{"formula": "monoclinic hafnium oxide", "case": "Pd(Hf) center, charge -2, atom: Hf with 7 O at 1.95 to 2.28 Å, 4.0 Å from the defect", "xc": "r2SCAN ΔSCF", "remark": "such values missed their lab check, which had only other elements; the frozen core may make Hf's shifts 10 to 20% too large", "change in hafnium 4f binding energy from its perfect-crystal value [eV]": -0.75, "initial-state contribution to the Hf 4f core-level shift relative to the perfect crystal [eV]": -0.72, "final-state term of the Hf 4f CLS (referenced to the defect-free bulk) [eV]": -0.03}